| crystal | symmetry | system | experiment | functional | remark | electron affinity χ [eV] |
|---|---|---|---|---|---|---|
| ferroelectric lithium niobate | No. 161 | (112̄0)-oriented surface, 10.1 Å film | LiNbO3 (R3c): electron affinity = 1.5 eV | GGA-PBE | - | 3.97 |
| ZrPt₂Se₃Te₃ | No. 8 | ultrathin sheet, 2 layers | - | DFT-LDA | doubtful | 4.64 |